4H-silicon carbide, vanadium-for-silicon substitution neighboring the carbon vacancy, 4H polytype, charge +1, spin 1, on the hexagonal site of C and the hexagonal site of Si, about C3v symmetry, nucleus: V with 3 C at 2.01 to 2.02 Å, part of the defect and with the most spin | DD-PBE0 on HSE06 geometries (remark: transition-metal guests' couplings missed their lab check; the orbital term is left out, and may be large) | isotropic part of the ⁵¹V A tensor: -40.1 MHz | vanadium-51 axial hyperfine parameter b (with A∥ = a + 2b): 3.70 MHz